At the r²SCAN level, the (001) surface of scheelite-type YVO4 (space group I41/a) shows an ionization potential of 7.6 eV.
At the r²SCAN level, Nb3S4 (space group P63/m) shows a B0 of 94 GPa.
At the r²SCAN level, TiAg3(0 0 1) surface (space group P4/nmm, No. 129) shows a γ_surf of 1.0 J/m^2.
At the r2SCAN+rVV10 level, a (3 1 1) slab of cubic diamond (C) shows an ionization potential of 6.2 eV. Experiment gives C (diamond, Fd-3m) an ionisation energy of 6.02 eV (single crystal, photoelectric threshold, type IIb, photoemission).